{"compound": "Ta6Nb", "space_group": "R-3, no. 148", "method": "DFT-r2SCAN", "D(E) averaged from about 0.2 eV below to about 0.2 eV above EF [states/eV per atom]": 1.349}